First-principles data

According to r²SCAN+rVV10, an SnS-type monolayer of SnSe (at +2% biaxial strain, in a form with the cell's two metals shifted opposite ways, on the polar form's lattice) (remark: not checked against measurements) has an E − E_polar of 80.83 meV per 4-atom cell. At the DD-RSH-CAM level, a Co atom occupying a C lattice site in β-SiC (remark: a lower state may be missing; a charge may not be stable; a further charge may be stable; this method missed its lab check) shows a lowest stable charge state of -1 e. According to HSE06, polar o-Hf0.5Zr0.5O2 co-doped with cation-site Ta (6.25%) and anion-site N (3.12%) (cell and ions relaxed to zero stress, single Hf15Zr15Ta2O62N2 SQS cell) (remark: not checked against measurements) has a calculated bandgap (counting any defect levels) of 5.0 eV. According to HSE06 on r²SCAN geometries (VASP), Pb_Si at the ISF on the (111) plane in Si (Fd-3m) (0 charge state, referenced to the corresponding site in the bulk) (remark: not checked against measurements) has a relative energy of the site with local hexagonal stacking at a distance of 0.4 Å from the middle of the fault of -0.081 eV and a relative energy of the site with local hexagonal stacking at a distance of 2.8 Å from the middle of the fault of -0.062 eV. According to r²SCAN + T-matrix and Boltzmann transport, a Nb atom occupying an In lattice site in ZnInGaO4 (R3m) (ordered host, defect charge +2, defect density 1E20/cm³, carrier scattering of phonons omitted, direction-averaged) (remark: this method missed its lab check on dopants that give free carriers; the defect's scattering is probably a little low; the change in the bonds probably reaches beyond the atoms calculated; the real, disordered material conducts heat much less well; probably a little high, from the phonon mesh) has a decrease in the lattice contribution to the thermal conductivity at 300 K of 18 % and an increase in thermal resistivity at 300 K of 8.7 m K/kW. At the r²SCAN on r²SCAN+rVV10 geometries level, a surface O atom (bonded to 2 H and Al; donating an H bond to Cl; 0.1 Å below the adsorbate-free surface's top heavy atom) beside reacted SiMeCl3 (split into CH3Cl2Si (on O) and Cl (with no bond to the surface)) on am-Al2O3 with a surface OH concentration of 7.2 per nm² (adsorbed at a surface density of 0.90 × 10¹⁴ per cm²) (remark: one small patch, and a learned potential made the glass; the surface is metastable, as it has a lower form; other products may be lower) shows a net Bader charge of the oxygen atom in the ground state of -1.39 e and a Bader charge of O with the core hole (hole charge included) of -0.93 e. At the HSE06 level, a Pd interstitial defect in molybdenite (MoS2) (P63/mmc) (remark: a lower state may be missing; a further charge may be stable; this method missed its lab check) shows a sole stable charge state of 0.00 e. According to r²SCAN, an O atom (bonded to 3 Ga at 1.85 to 1.98 Å) in a-GaZnO (Ga:Zn = 5:1) (undefected host, quenched structure no. 1) (remark: such values missed their lab check; a learned potential made the glass; the sign means little, as η is near 1) has a C_Q (e²qQ/h) of ¹⁷O of 4.25 MHz and a η (EFG) of 0.98. According to HISS, substitutional N at the O site in a-InGaZnO with In:Ga:Zn = 2:2:1 (O site originally coordinated by Ga (1.93 Å), two In (2.09 and 2.15 Å) and Zn (2.15 Å)) (remark: a learned potential made the glass; not checked against measurements, and a related check on crystals missed; a single hole may be bound too weakly; one site in one model) has an effective electron–electron correlation energy U of 0.18 eV. According to HSE06-D3(BJ)//r²SCAN+rVV10, the reaction NH3(g) → NH2* + H* (dissociative adsorption; NH2 goes to the Ga atom and H to the N atom) at two top atoms that surface each other across a trough (bare Ga and bare N) on clean GaN(10-10) (1.32 nm² cell) (remark: not checked against measurements) has an adsorption energy before reaction (negative if bound) of -1.64 eV and an overall reaction energy, from the separated reactants to the product of -1.71 eV. According to PBEsol, an isolated Mo adatom on Cu(100) whose top layer contains Sb at a fraction of 1/4 (remark: not checked against measurements; the adatom is metastable, as it's lower once it enters or rearranges the surface; the added element's arrangement is assumed) has an exchange-mechanism migration barrier of the adatom at the surface of 0.001 eV. According to rev-vdW-DF2, Hf(NH)I4(ads) → Hf(NH)I3(ads) + I(ads) on HfN(100) with mixed Hf/N termination (remark: this method missed its lab check; the program warned about an electronic state) has an ETS − EIS, with the adsorbed reactant as initial state of 0.33 eV. At the harmonic transition-state theory on RPBE//rev-vdW-DF2 level, the Ti(NH)I3* fragmentation step giving TiI3* + NH* on a TiN(100) slab with an N/Ti mixed termination shows a 200 °C forward rate constant, log10(k/s⁻¹) of -13.5, a 300 °C forward rate constant, log10(k/s⁻¹) of -8.8, a 400 °C forward rate constant, log10(k/s⁻¹) of -5.5 and a log10 kb (s⁻¹ per site, unit coverages) at 300 °C of 4.7. At the r²SCAN + transition-state theory with r²SCAN vibrations level, NiSi (Pnma) (0.2 at% Si above stoichiometry) (remark: this method missed its lab check on diffusion in compounds; a lower path may exist) shows an Ea of the net-transport (non-tracer) diffusivity of Si along a at 300 °C of 2.22 eV, a base-10 logarithm of the net-transport diffusion coefficient of silicon along [100], as distinct from its tracer value, in cm²/s at 100 °C of -35.0, a base-10 logarithm of the net-transport diffusion coefficient of silicon along [100], as distinct from its tracer value, in cm²/s at 300 °C of -24.4, a base-10 logarithm of the net-transport diffusion coefficient of silicon along [100], as distinct from its tracer value, in cm²/s at 400 °C of -21.5, a D0 of Si along the a axis for net transport (not tracer diffusion) of 2e-05 cm²/s and an activation volume of the non-tracer, net-transport diffusivity of Si in the [100] direction of 0.41 atomic volumes. At the r²SCAN level, an O atom (bonded to 2 In and 1 Ga; 2.56 Å from the defect) at an O vacancy holding two H (charge +2; as one H on metal and a hydroxyl; the missing O was bonded to 2 In, 1 Ga and 1 Zn; nearest metals In at 2.0 Å, In at 2.2 Å, Ga at 2.2 Å, Zn at 2.9 Å and Ga at 3.4 Å) in amorphous In-Ga-Zn oxide (In:Ga:Zn = 3:1:2) (remark: not checked against measurements; a learned potential made the glass; without the cell's charged background, about 0.2 eV higher per unit of positive charge; with the core hole its sign may differ) shows an initial-state ΔBE(O 1s) vs. the O mean in the defect-free film of 0.52 eV and an O 1s BE shift (initial state only, same atom, defective minus pristine) of 0.30 eV. At the rev-vdW-DF2//r²SCAN+rVV10 level, the reaction AlMe2(OiPr) → AlC4H10O* + CH3* (AlMe2(OiPr) = isopropoxodimethylaluminium) at a full inhibitor layer of bis(dimethylamino)dimethylsilane (bound by SiMe2(NMe2)2 → SiC4H12N* + C2H6N*; 1.3 per nm²) on bare W(110) (1.48 nm² cell) (remark: not checked against measurements) shows a reaction energy from the separated reactants to the adsorbed products of -0.80 eV. According to DD-r²SCAN, a H interstitial defect in monoclinic ZrO2 (spin-polarized, total moment 0 μB at charge state +1 and 1 μB at charge state 0) (remark: one charge is never the lowest (negative U); from an extrapolated curve; such barriers missed their lab check, and real ones can be far lower) has a classical thermal barrier for electron capture from the 1D configuration-coordinate model, starting charge state +1 of 0.01 eV and an electron capture barrier from Marcus theory (initial charge state +1) of 0.03 eV. At the r²SCAN-D4//PBE0-D3(BJ) level, the gas-phase reaction InI3 + H2O → InI2(OH) + HI (remark: not checked against measurements) shows an enthalpy change of the reaction at 298 K of 107.1 kJ/mol. According to rev-vdW-DF2//r²SCAN+rVV10, the etch step *CoF + *F → CoF2(g) (the Co is an adatom, and takes F from the terrace) on Co(0001) with 4.8×10¹⁴ F/cm² on its terrace (surface area of 0.84 nm² per cell) (remark: not checked against measurements; the open-shell product is less sure) has a largest cumulative energy rise from any state to a later one on the reaction and desorption pathway of 2.65 eV. According to ωB97M-V//ωB97X-D3(BJ), gaseous NiCpF (name: (cyclopentadienyl)fluoronickel) has a Ni 3d character of the excess-electron orbital in the relaxed anion of 74 %, a C 2p character of the excess-electron orbital in the relaxed anion of 12 %, a Ni 4s character of the excess-electron orbital in the relaxed anion of 11 % and a root-mean-square (RMS) radius of the orbital occupied by the extra electron in the geometry-optimized anion of 1.3 Å. At the PBE0-D3(BJ)//ωB97X-D3(BJ) level, the formation of Mo(NH2NH)(OH)F4 from MoOF4 and N2H4 via gas-phase addition (remark: not checked against measurements) shows a ΔH of reaction at 298 K of -8.2 kJ/mol. According to rev-vdW-DF2, Mn_Zr defect in a free-standing 1T-ZrS2 monolayer (remark: one charge is never the lowest in HSE06 (negative U); such values missed their lab check) has a charge-state transition level (+2/+1) referenced to the VBM of 0.34 eV, a charge-state transition level (+2/+1) under the CBM of 0.80 eV, an ε(+2/+1) − E_vac of -6.25 eV, a charge-state transition level (+1/0) referenced to the VBM of -1.13 eV, a charge-state transition level (+1/0) under the CBM of 2.27 eV and an ε(+1/0) − E_vac of -7.72 eV. According to PBEsol, Ti on Ir's site next to a vacancy of Ir in fcc Ir (Fm-3m) (in the lowest form on its migration path) (remark: a rival form or path lies close; this method missed its lab check) has a relaxation volume of -4.7 Å³. At the ωB97M-V without VV10//ωB97X-D3(BJ) level, gaseous Ti(NMe2)3 (name: tris(dimethylamido)titanium) (remark: not checked against measurements) shows a rotationally averaged electronic polarisability in the static limit of 22.3 Å³. According to PW6B95-D3(BJ)//ωB97X-D3(BJ), the product complex of the gas-phase silylation NbF5 + SiHCl3 → Nb(SiCl3)F4 + HF (singlet) (remark: not checked against measurements) has a ΔH(298 K) relative to separated reactants of 118.2 kJ/mol. At the LDA level, Nd-doped tetragonal (P42/nmc) HfO2 with Nd on 6.25% of cation sites and compensating vacancies on 1.56% of O sites (in-plane lattice fixed to the polar phase's (111) plane at +2% biaxial strain, most stable orientation of this phase, one Hf30Nd2O63 special quasirandom structure) (remark: not checked against measurements; the tetragonal cell is distorted, and is tetragonal only on average) shows a tr(ε∞)/3 of 5.09. At the optB88-vdW//rev-vdW-DF2 level, dissociation of adsorbed (CH3)3CNH into (CH3)3CN* and H* on Si-terminated Mo5Si3(110) (remark: the same calculation in rev-vdW-DF2 missed its lab check) shows an ETS − EIS, with the adsorbed reactant as initial state of 1.24 eV. According to LDA, monoclinic (P21/c) ZrO2 with Sn on 6.25% of the cation sites (stress-free, one quasi-random Zr30Sn2O64 cell) has a mean strain-clamped static permittivity, electronic plus ionic of 19.2, a lowest eigenvalue of the clamped static dielectric tensor of 15.8, an intermediate principal value of the clamped static dielectric tensor of 20.0 and a largest principal static dielectric constant at fixed strain of 21.9. At the r²SCAN+rVV10 level, adsorbed WOF4 on alpha-cristobalite SiO2(101), 4.9 single SiOH/nm² (non-dissociative adsorption, θ = 0.61 nm⁻²) (remark: this method missed its lab check) shows an adsorption energy E_ads (negative = exothermic) of -1.10 eV. According to transition-state theory on optB88-vdW//r²SCAN+rVV10, the reaction Hf(MeCp)2Me(OMe) → C14H19HfO* + H* (by C-H scission; Hf(MeCp)2Me(OMe) = methoxo(methyl)bis(methylcyclopentadienyl)hafnium) at a full inhibitor layer of 3-hexyne (bound by hexyne → C6H9* + ½ H2; 3.2 per nm²), less one molecule per cell, on bare Ru(0001) (1.57 nm² cell, gas at 10 Pa) (remark: not checked against measurements; with estimated vibrations) has an Arrhenius activation energy for reaction from the adsorbed state (250 °C) of 0.84 eV, a log10 k_fwd (k_fwd in s⁻¹, adsorbed reactant) at 250 °C of 2.4, a log10 of the reverse rate constant in s⁻¹ at 250 °C of 7.9 and a log10 of the fraction of impinging molecules that react at 250 °C of -9.7. According to scalar-relativistic LDA, the He + Si system (two neutral atoms in free space) (lowest electronic state found, relative to the separated-atom limit) (remark: not checked against measurements) has an interaction energy ΔE_int at 2 Å of -0.002 eV, an interaction energy ΔE_int at 2.2 Å of -0.057 eV, an interaction energy ΔE_int at 2.4 Å of -0.070 eV and an interaction energy ΔE_int at 2.6 Å of -0.064 eV. At the HSE06 level, interstitial H next to interstitial H in beta-Si3N4 (P63/m) (in its lowest form at each charge) (remark: the pair may not be bound; not checked against measurements) shows a lowest principal value of the elastic dipole tensor for q = +2, EF = E_VBM (positive = expansive) of 4.0 eV, an intermediate principal value of the force dipole tensor (elastic dipole, positive for dilation of the crystal) in the +2 charge state, EF at the valence band top of 9.0 eV and a largest eigenvalue of the defect force-dipole tensor at charge +2, with the Fermi level at the valence band edge (positive when the defect expands the lattice) of 9.0 eV.